Computed values

## initially clean wurtzite ZnO(10-10) surface after adsorption of 6.0 HF molecules per nm², removal of one surface atom as ZnF2(g), surface unit cell of 1.34 nm²
r2SCAN+rVV10 results
remark: not checked against measurements; a rebuilt layer, which a real surface needn't reach; an upper bound
lowest removal energy found among the sites, with any ligands supplied by the surface: 3.74 eV

## initially bare Au(100), after adsorbing 5.9 Br per nm², removal of one surface atom as AuBr3(g), 1.34 nm² cell
r2SCAN+rVV10 results
remark: not checked against measurements; an upper bound
lowest removal energy found among the sites, with any ligands supplied by the surface: 5.11 eV

## initially bare bixbyite Y2O3(111), after adsorbing 3.1 HF per nm², removal of one surface atom as YF3(g), 1.94 nm² cell
HSE06//r2SCAN+rVV10 results
remark: not checked against measurements; an upper bound
lowest removal energy found among the sites, with any ligands supplied by the surface: 6.00 eV

## HBr-covered InP(110) (4.1 HBr/nm², initially bare), removal of one surface atom as InBr(g), surface unit cell of 1.47 nm²
rev-vdW-DF2//r2SCAN+rVV10 results
remark: not checked against measurements; an upper bound
lowest removal energy found among the sites, with any ligands supplied by the surface: 2.77 eV

## H/Ir(100) with 3.4 H atoms nm⁻² adsorbed on the originally clean surface, removal of one surface atom as Ir(g), surface unit cell of 1.18 nm²
r2SCAN+rVV10 results
remark: not checked against measurements; an upper bound
lowest removal energy found among the sites, with any ligands supplied by the surface: 8.88 eV

## Si(100)-p(2×2) + 3.4 H/nm², adsorbed on the bare buckled-dimer surface, removal of one surface atom as SiH4(g), surface unit cell of 1.18 nm²
HSE06//r2SCAN+rVV10 results
remark: not checked against measurements; an upper bound
lowest removal energy found among the sites, with any ligands supplied by the surface: 5.88 eV

## Si0.5Ge0.5(100)-(2×1), one H per dimer atom, with 4.9 H per nm² then replaced by Br, removal of one surface atom as GeBr4(g), surface unit cell of 1.23 nm²
HSE06//r2SCAN+rVV10 results
remark: not checked against measurements; an upper bound; one random arrangement of the alloy
lowest removal energy found among the sites, with any ligands supplied by the surface: 6.36 eV

## initially bare NiAl(110), after adsorbing 4.3 H per nm², removal of one surface atom as Ni(g), 0.92 nm² cell
RPBE//r2SCAN+rVV10 results
remark: not checked against measurements; an upper bound
lowest removal energy found among the sites, with any ligands supplied by the surface: 5.09 eV

## rearranged, fluorinated (-111) surface of monoclinic ZrO2 with fluorine on it, after adsorbing 1.5 molecules of HF per square nanometer, removal of one surface atom as H2O(g), surface unit cell of 1.33 nm²
HSE06//r2SCAN+rVV10 results
remark: not checked against measurements; an upper bound
lowest removal energy found among the sites, with any ligands supplied by the surface: 1.70 eV

## reconstructed fluorinated rutile TiO2(110) surface with terminal and bridging F, after adsorption of 3.5 HF/nm², removal of one surface atom as TiF4(g), surface unit cell of 1.15 nm²
r2SCAN+rVV10 results
remark: not checked against measurements; a rebuilt layer, which a real surface needn't reach; an upper bound; sensitive to the slab's thickness
lowest removal energy found among the sites, with any ligands supplied by the surface: 1.50 eV

## Br/Pt(111) with 1.2 Br atoms nm⁻² adsorbed on the originally clean surface, removal of one surface atom as Pt(g), surface unit cell of 0.80 nm²
r2SCAN+rVV10 results
remark: not checked against measurements; an upper bound; r2SCAN+rVV10's magnetism here may be an artefact
lowest removal energy found among the sites, with any ligands supplied by the surface: 6.98 eV

## HF-adsorbed α-cristobalite SiO2(101) (4.9 molecules/nm² on a surface already bearing 4.9 F/nm²), removal of one surface atom as SiF4(g), surface unit cell of 1.63 nm²
RPBE//r2SCAN+rVV10 results
remark: not checked against measurements; a rebuilt layer, which a real surface needn't reach; an upper bound
lowest removal energy found among the sites, with any ligands supplied by the surface: 1.10 eV

## rearranged form of bare β-Ga2O3(010), after adsorbing 5.1 HCl per nm², removal of one surface atom as GaCl3(g), 1.37 nm² cell
HSE06//r2SCAN+rVV10 results
remark: not checked against measurements; a rebuilt layer, which a real surface needn't reach; an upper bound
lowest removal energy found among the sites, with any ligands supplied by the surface: 2.98 eV

## F-terminated bixbyite In2O3(111) (fluorinated, 3.4 bridging F nm⁻²) with an additional 3.4 HF nm⁻² adsorbed, removal of one surface atom as InF3(g), surface unit cell of 1.78 nm²
HSE06//r2SCAN+rVV10 results
remark: not checked against measurements; a rebuilt layer, which a real surface needn't reach; an upper bound
lowest removal energy found among the sites, with any ligands supplied by the surface: 3.67 eV

## Ge(100)-p(2×2) + 3.1 O/nm², adsorbed on the bare buckled-dimer surface, removal of one surface atom as Ge(g), surface unit cell of 1.28 nm²
r2SCAN+rVV10 results
remark: not checked against measurements; a rebuilt layer, which a real surface needn't reach; an upper bound
lowest removal energy found among the sites, with any ligands supplied by the surface: 4.39 eV

## Br/RuAl(110) with 8.0 Br atoms nm⁻² adsorbed on the originally clean surface, removal of one surface atom as AlBr3(g), surface unit cell of 1.00 nm²
RPBE//r2SCAN+rVV10 results
remark: not checked against measurements; an upper bound; r2SCAN+rVV10's magnetism here may be an artefact
lowest removal energy found among the sites, with any ligands supplied by the surface: 1.97 eV